First-principles data

the protonolysis reaction NbF₅(g) + CH₃OH(g) → Nb(CH₃O)F₄(g) + HF(g) was studied in transition-state theory with Eckart tunneling on PW6B95-D3(BJ)//ωB97X-D3(BJ) (remark: the same calculation in ωB97M-V missed its lab check on rates), where its common logarithm of the high-pressure limiting rate coefficient in cm³ molecule⁻¹ s⁻¹ at 100 °C equals -14.5, its common logarithm of the high-pressure limiting rate coefficient in cm³ molecule⁻¹ s⁻¹ at 200 °C equals -14.4, its common logarithm of the high-pressure limiting rate coefficient in cm³ molecule⁻¹ s⁻¹ at 300 °C equals -14.2 and its common logarithm of the high-pressure limiting rate coefficient in cm³ molecule⁻¹ s⁻¹ at 400 °C equals -14.1. the reaction HBr* → Br* + H* on Si-terminated C54-TiSi2(111) precovered with 8.8 Br per nm² (1.36 nm² cell) was studied in harmonic transition-state theory on r2SCAN+rVV10//rev-vdW-DF2 (remark: the same calculation in rev-vdW-DF2 missed its lab check on clean surfaces' barriers; the surface itself rearranges; an adsorbed state may be short-lived; the layer has a lower arrangement that the search missed; the layer rearranges into a higher form than its reference, and a lower one may exist; the search may have missed a lower arrangement of the layer; may include a further rebuilding of the surface; the layer is metastable), where its log10 of the forward rate coefficient in s⁻¹ at 200 °C equals 1.1, its log10 of the forward rate coefficient in s⁻¹ at 300 °C equals 3.0 and its log10 of the forward rate coefficient in s⁻¹ at 400 °C equals 4.4. Within transition-state theory on r2SCAN+rVV10 (no better than guessing on published processes), the initial uptake of bis(ethylcyclopentadienyl)ruthenium after the inhibitor 2,2,6,6-tetramethyl-3,5-heptanedione (enol) (100 Pa; a layer with a one-molecule gap in each cell wherever it stays) on bare Ru(0001) surface relative to amorphous SiO₂ with 4.1 OH nm⁻² (precursor at 10 Pa) (remark: this method missed its lab check on sticking probabilities; first steps on ideal surfaces, not a film's selectivity; one patch of a glass that a learned potential made; the limits are for a further step that takes 1 s or no time; the slab has a lower form; this approach missed its lab check on selectivity; uptake on Ru(0001) is rough; uptake on SiO2 may be too low) is found to have a lower estimate of log10 of the relative uptake rate, Ru(0001) vs. SiO₂, at T = 250 °C of 11.1, a lower estimate of log10 of the relative uptake rate, Ru(0001) vs. SiO₂, at T = 350 °C of 9.9, an upper estimate of log10 of the uptake rate on Ru(0001) relative to SiO₂ at 250 °C of 15.6 and an upper estimate of log10 of the uptake rate on Ru(0001) relative to SiO₂ at 350 °C of 15.8. the gas-phase reaction Ti(OiPr)4 + NH3 → Ti(NH2)(OiPr)3 + iPrOH was studied in ωB97M-V//PBE0-D3(BJ) (remark: not checked against measurements; the saddle lies below the separated products; the barrier from the reactants' complex may be much higher), where its apparent enthalpy barrier of the single step at 298 K, relative to infinitely separated reactants equals 55.7 kJ mol⁻¹, its Gibbs free energy of activation at 298 K and 1 bar (one step, relative to separated reactants) equals 102 kJ mol⁻¹, its Gibbs free energy of activation at 500 K and 1 bar (one step, relative to separated reactants) equals 134 kJ mol⁻¹ and its Gibbs free energy of activation at 700 K and 1 bar (one step, relative to separated reactants) equals 164 kJ mol⁻¹. A surface Ru atom (bonded to 9 Ru, and to C of the adsorbate; level with the adsorbate-free surface's top heavy atom) beside intact adsorbed HCHO on pristine ruthenium (0001) substrate (coverage 0.99 per nm²) was studied in r2SCAN on r2SCAN+rVV10 geometries, where its Bader charge on Ru in the ground state equals 0.07 e and its Bader charge on Ru in the core-hole state, including the charge of the hole equals -0.25 e. cation–anion codoped Pca2₁ ZrO₂ (Y on 6.25% of cation sites, F on 3.12% of anion sites) (stress-free, one quasi-random Zr30Y2O62F2 cell, uniform polarization reversal through the tetragonal structure) was studied in LDA (remark: the same calculation in r2SCAN+rVV10 missed its lab check; real films switch at far lower fields), where its E_c (intrinsic, max. path slope, forward) equals 9.6 MV/cm and its backward-switching intrinsic E_c, from the steepest gradient of the energy–polarization path equals 9.0 MV/cm. Within GGA-PBEsol, wurtzite Al₀.₆₇Sc₀.₃₃N alloyed with Zn and Hf at 8.33% and 8.33% of the cation sites, respectively (stress-free, one quasi-random Al24Sc16Hf4Zn4N48 cell, single domain) (remark: not checked against measurements) is found to have a piezoelectric constant e31 of -0.82 C/m², a piezoelectric constant e15 of -0.20 C/m² and an e31,eff of a substrate-clamped thin film of -4.61 C/m². thallium at the Σ7 (321)[1̄11] symmetric tilt grain boundary in fcc gold (substituting for Au 1.4 Å from the boundary plane, one solute atom per 0.95 nm²) was studied in r²SCAN (remark: this method missed its lab check), where its segregation energy relative to a substitutional site in bulk Au (negative = favorable segregation) equals -0.48 eV. the aqueous cleavage of the Si-O bond of Si(CH3)3-OSiH3 (a cluster model of a low-k organosilicate) by HF (3 further explicit waters, etchant at 1 mol/L, associative path) was studied in ωB97M-V/SMD//B3LYP-D4 (remark: this method missed its lab check), where its Gibbs energy of activation at 25 °C taken as the largest increase from the reactants or any preceding minimum equals 106.4 kJ mol⁻¹, its log10 of the Eyring rate constant per bond (s⁻¹) at 25 °C and 1 M etchant equals -5.8 and its log_10 of the second-order transition-state theory rate constant per bond in M⁻¹ s⁻¹ (25 °C, dilute limit) equals -5.8. Within PBEsol on r2SCAN geometries, an added Mo atom in a-TiN (relaxed from the largest voids, mean over sites) (remark: not checked against measurements; a learned potential made the glass; the glass settled further at some sites) is found to have an insertion energy relative to bulk Mo of 0.52 eV. Within r2SCAN+rVV10, a gain peak (mostly the Si-H stretch of SiH bonded to Ge and two Si) in the infrared difference spectrum (after less before, reacting groups only, field normal to the surface, 20 cm-1 line width) of the step Si2H6(g) → Si2H5* + H* (at the two atoms of one dimer (bare Si and bare Ge)) on clean Si(001)-2×1 (2.4 nm² cell) (remark: not checked against measurements; this method's intensities are noisy on Si and Ge, and weak ones by twofold or more; the product may have lower forms) is found to have an increase in infrared intensity per cell (equivalent single line of the same height) of 9.9 km/mol. CH₃OH(ads) → CH₂OH(ads) + H(ads) on Al-terminated γ-TiAl(110) was studied in optB88-vdW//rev-vdW-DF2 (remark: the same calculation in rev-vdW-DF2 missed its lab check), where its E_a from the adsorbed reactant equals 1.67 eV and its transition-state level on the energy profile, with the gas-phase reactant as zero equals 0.94 eV. gaseous AlH2(NH2) (name: amidodihydridoaluminium) was studied in ωB97M-V//ωB97X-D3(BJ), where its ΔE_relax (cation, neutral geometry → cation geometry) equals -0.59 eV. Within r²SCAN, an In atom (neighbours O at 2.08, 2.09, 2.10, 2.22 and 2.38 Å; nearest metal Ga at 2.92 Å; 2.24 Å from the defect) at an O vacancy (charge +1; the missing O was bonded to 2 In and 2 Ga; nearest metals Ga at 2.1 Å, In at 2.2 Å, In at 2.2 Å, Ga at 2.6 Å and Ga at 3.1 Å) in amorphous In-Ga-O with In:Ga = 1:5 (remark: not checked against measurements; a learned potential made the glass; this method's Ga and In couplings were 30 to 70% too small in two measured radicals; the isotropic part lacks core polarization; this form is never the stable one in HSE06) is found to have a Fermi contact term for ¹¹⁵In of 1289 MHz, a principal value of A(¹¹⁵In) with the smallest magnitude of 1243 MHz, a principal hyperfine parameter A_ii of ¹¹⁵In (second largest in magnitude) of 1249 MHz and a largest-magnitude principal value of the ¹¹⁵In hyperfine tensor of 1376 MHz. the aqueous cleavage of the Si-N bond of Si(NH2)2(OH)-NHSiH3 (a cluster model of silicon nitride) by NH2OH (by its O) (3 further explicit waters, etchant at 1 mol/L, associative path) was studied in LC-ωPBE-D3(BJ)/SMD//B3LYP-D4 (remark: this method missed its lab check), where its Gibbs free energy of association of the separated reactants into the reactant complex at 25 °C equals 16.3 kJ mol⁻¹, its ΔG_TS1 relative to the sum of the isolated reactants (Si–O bond making, T = 25 °C) equals 55.6 kJ mol⁻¹, its free-energy difference at 25 °C (first intermediate, an adduct, minus separated reactants) equals 15.0 kJ mol⁻¹, its free energy of intermediate 2 (an adduct) with respect to the isolated reactants at 25 °C equals -9.1 kJ mol⁻¹, its relative free energy of TS3 (2 H transfers, 25 °C, isolated reactants = 0) equals 51.1 kJ mol⁻¹ and its G(INT3, adduct) − G(separated reactants) at 25 °C equals 24.9 kJ mol⁻¹. the reaction 2 TiSi(s) + SiH2I2(g) → 3/2 TiSi2(s) + 1/2 TiI4(g) + H2(g) was studied in optB88-vdW//rev-vdW-DF2 (remark: this method missed its lab check, putting depositions too far uphill), where its electronic energy of reaction equals -0.37 eV, its reaction Gibbs energy at 200 °C with all gaseous species at partial pressures of 1 bar equals -0.61 eV, its reaction Gibbs energy at 300 °C with all gaseous species at partial pressures of 1 bar equals -0.66 eV and its reaction Gibbs energy at 400 °C with all gaseous species at partial pressures of 1 bar equals -0.70 eV. Within scalar-relativistic ωB97M-V, an isolated neutral F–Tc atom pair (lowest electronic state found, spin-unrestricted) (remark: unlike r2SCAN's) is found to have a net number of unpaired electrons at 0.2 Å of 0.00 and a net number of unpaired electrons at 1.3 Å of 0.00. aqueous [Bi(NH3)(OH)(H2O)5]²⁺ (distorted pentagonal bipyramidal, singlet) was studied in B3LYP-D4/C-PCM with no outer waters, where its Bi–N(ammine) bond distance equals 2.429 Å, its Bi–O(hydroxide) bond distance equals 2.127 Å, its length of the shortest Bi–OH₂ bond equals 2.489 Å and its longest Bi–water bond distance equals 2.922 Å. Within r2SCAN on r2SCAN+rVV10 geometries, one H2 molecule in amorphous Ga2O3 (at one cell's lowest site, centred 2.44 Å from the nearest atom of the undisturbed glass, closest contact H to O 2.29 Å) (remark: not checked against measurements; a learned potential made the glass; for the intact gas, which may also react with the glass) is found to have a dissolution energy (referenced to the free gas, negative if favorable) of 0.16 eV. Within r²SCAN, an In atom (bonded to 5 O; 3.70 Å from the defect) at interstitial H (charge -1; as H on metal; nearest metals Zn at 1.7 Å, Zn at 1.8 Å, In at 2.8 Å, Zn at 2.9 Å and Zn at 3.1 Å) in amorphous In-Zn-O with In:Zn = 1:1 (remark: not checked against measurements; a learned potential made the glass; usually not the lowest form at this charge; without the cell's charged background, about 0.2 eV higher per unit of positive charge; with the core hole its sign may differ) is found to have an initial-state In 1s binding energy relative to the average for indium in the defect-free film of -0.12 eV and an initial-state chemical shift of the In 1s XPS binding energy from the same atom's defect-free value of -0.10 eV. Within rev-vdW-DF2, the reaction Rh(CH2CHCH2)3* → Rh(CH2CHCH2)2(CH2CHCH)* + H* on Rh(111) precovered with 5.7 NH per nm² (1.57 nm² cell) (remark: this method missed its lab check on clean surfaces' barriers; the barrier may be too low, as DFT didn't follow the whole path; DFT didn't follow the whole path; it binds differently on the clean surface) is found to have a ΔE_a,app (covered − clean), with gas-phase reference states of 0.87 eV. Within r2SCAN+rVV10, AlCl₃ on freestanding 1L-WS₂ (coverage 0.72 per nm², intact) (remark: not checked against measurements; counts from the monomer, though the vapour can be largely dimers) is found to have a ΔE_ads (negative means binding) of -0.72 eV. AuCu3-type YTl₃ (r2SCAN structure) was studied in LAK, where its Sharvin conductance per unit area through the (001) plane equals 0.629 ×10¹⁵ S/m², its Sharvin conductance per unit area through the (110) plane equals 0.635 ×10¹⁵ S/m² and its Sharvin conductance per unit area through the (111) plane equals 0.624 ×10¹⁵ S/m². Within rev-vdW-DF2, the Si₂H₆ + Cl → SiH₃SiH₂ + HCl reaction with all species adsorbed on Co/Si-terminated CoSi(100) is found to have a length of the breaking Si-H bond in the transition state of 2.07 Å, a H–Cl distance in the transition state, forming bond of 1.51 Å, a transition-state imaginary-mode wavenumber with immobile slab atoms, sign dropped of 526 1/cm, a transition-state net Bader charge of the adsorbate of -0.21 e and a zero-point energy contribution to the forward activation barrier of -0.12 eV.